Computed values

Calculations on the reaction O-H* + GaMe3 → O-GaMe2* + CH4 (GaMe3 = trimethylgallium) at a full inhibitor layer of aniline (bound by aniline + OH* → C6H6N* + H2O; 4.5 per nm²), less one molecule per cell, on amorphous Al2O3 with 7.2 OH per nm² (1.11 nm² cell, gas at 10 Pa) with transition-state theory on r2SCAN+rVV10 (remark: not checked against measurements; a higher saddle may lie on the way; one patch of a glass that a learned potential made; the slab has a lower form; with estimated vibrations) yield a log10 of net reaction events per site per second at 150 °C, disregarding competing reactions of -7.3, a log10 of net reaction events per site per second at 250 °C, disregarding competing reactions of -6.6 and a log10 of net reaction events per site per second at 350 °C, disregarding competing reactions of -6.1.
Calculations on the reaction [C4H4N]* + MoO2Cl2 → Cl* + [C4H4N]MoO2Cl* at a full inhibitor layer of pyrrole (bound by pyrrole → C4H4N* + ½ H2; 4.6 per nm²) on pristine Mo(110) (surface cell area 1.54 nm², p = 10 Pa) with transition-state theory on rev-vdW-DF2//r2SCAN+rVV10 (remark: not checked against measurements; from a constrained structure, not a true saddle; the adsorbed precursor is ionized, so this holds only at about one per cell; the product can fall back, so it assumes a further step that takes 1 s; with estimated vibrations) yield a log10 of net reaction events per site per second at 250 °C, disregarding competing reactions of -11.8, a log10 of net reaction events per site per second at 400 °C, disregarding competing reactions of -12.4 and a log10 of net reaction events per site per second at 550 °C, disregarding competing reactions of -12.7.
With transition-state theory on rev-vdW-DF2//r2SCAN+rVV10, we obtain for the reaction O-H* + HfCp(NMe2)3 → O-Hf(C5H5)(NMe2)2* + HNMe2 (HfCp(NMe2)3 = (cyclopentadienyl)tris(dimethylamido)hafnium) at a full inhibitor layer of butanethiol (bound by BuSH + OH* → C4H9S* + H2O; 3.3 per nm²), less one molecule per cell, on amorphous HfO2 with 6.7 OH per nm² (1.19 nm² cell, gas at 10 Pa) (remark: not checked against measurements; an unconfirmed saddle; one patch of a glass that a learned potential made; the separated products may be too high; with estimated vibrations) a log10 of net reaction events per site per second at 150 °C, disregarding competing reactions of 0.9, a log10 of net reaction events per site per second at 250 °C, disregarding competing reactions of -0.7 and a log10 of net reaction events per site per second at 350 °C, disregarding competing reactions of -1.8.
With transition-state theory on r2SCAN+rVV10, we obtain for the reaction Hf(NMe2)4 → C8H23HfN4* + H* (by C-H scission; Hf(NMe2)4 = tetrakis(dimethylamido)hafnium) at a full inhibitor layer of p-toluidine (bound by toluidine → C7H8N* + ½ H2; 2.0 per nm²), less one molecule per cell, on pristine W(110) (surface cell area 1.48 nm², p = 10 Pa) (remark: not checked against measurements; assumes that the H is carried off; with estimated vibrations) a log10 of net reaction events per site per second at 150 °C, disregarding competing reactions of 3.8, a log10 of net reaction events per site per second at 250 °C, disregarding competing reactions of 2.0 and a log10 of net reaction events per site per second at 350 °C, disregarding competing reactions of 0.6.
With transition-state theory on r2SCAN+rVV10, we obtain for the reaction RuO4 → RuO3* + O* at a full inhibitor layer of pivalic acid (bound by tBuCOOH → C5H9O2* + ½ H2; 3.8 per nm²), less one molecule per cell, on bare Ru(0001) (1.57 nm² cell, gas at 10 Pa) (remark: not checked against measurements; an unconfirmed saddle; other bonds change too; with estimated vibrations) a log10 of net reaction events per site per second at 150 °C, disregarding competing reactions of 4.3, a log10 of net reaction events per site per second at 250 °C, disregarding competing reactions of 4.3 and a log10 of net reaction events per site per second at 350 °C, disregarding competing reactions of 4.2.
Calculations on the reaction N-H* + Mo(NMe2)4 → N-Mo(NMe2)3* + HNMe2 (Mo(NMe2)4 = tetrakis(dimethylamido)molybdenum) on β-Si3N4(0001) with 6.0 OH and 6.0 NH per nm² (1.50 nm² cell, gas at 10 Pa) with transition-state theory on optB88-vdW//r2SCAN+rVV10 (remark: r2SCAN+rVV10 missed its lab check on sticking probabilities; a higher saddle may lie on the way; a structure isn't fully relaxed; an unconfirmed saddle; its electronic state is in doubt; other bonds change too; the product isn't quite the equation's; the slab has a lower form; with estimated vibrations) yield a log10 of net reaction events per site per second at 150 °C, disregarding competing reactions of -6.7, a log10 of net reaction events per site per second at 250 °C, disregarding competing reactions of -6.2, a log10 of net reaction events per site per second at 350 °C, disregarding competing reactions of -5.8 and a log10 of net reaction events per site per second at 450 °C, disregarding competing reactions of -5.5.
With transition-state theory on optB88-vdW//r2SCAN+rVV10, we obtain for the reaction Mo(cht)(CO)3 → Mo(cht)(CO)2* + CO (Mo(cht)(CO)3 = tricarbonyl(cycloheptatriene)molybdenum) at a full inhibitor layer of trimethoxy(propyl)silane (bound by Si(nPr)(OMe)3 + H* → SiC5H13O2* + CH4O; 2.8 per nm²), less one molecule per cell, on a-SiO2 slab with 4.1 surface OH per nm² (surface cell area 1.45 nm², p = 10 Pa) (remark: not checked against measurements; from a constrained structure, not a true saddle; one patch of a glass that a learned potential made; the slab has a lower form; with estimated vibrations) a log10 of net reaction events per site per second at 150 °C, disregarding competing reactions of -5.3, a log10 of net reaction events per site per second at 250 °C, disregarding competing reactions of -4.4 and a log10 of net reaction events per site per second at 350 °C, disregarding competing reactions of -3.9.
With transition-state theory on optB88-vdW//r2SCAN+rVV10, we obtain for the reaction HfCl4 → HfCl3* + Cl* at a full inhibitor layer of (dimethylamino)dimethyl(octyl)silane (bound by SiMe2(nOct)(NMe2) → SiC12H28N* + ½ H2; 1.3 per nm²), less one molecule per cell, on pristine Cu(111) (surface cell area 1.48 nm², p = 10 Pa) (remark: not checked against measurements; the product can fall back, so it assumes a further step that takes 1 s; with estimated vibrations) a log10 of net reaction events per site per second at 150 °C, disregarding competing reactions of -2.3, a log10 of net reaction events per site per second at 250 °C, disregarding competing reactions of -2.2 and a log10 of net reaction events per site per second at 350 °C, disregarding competing reactions of -3.6.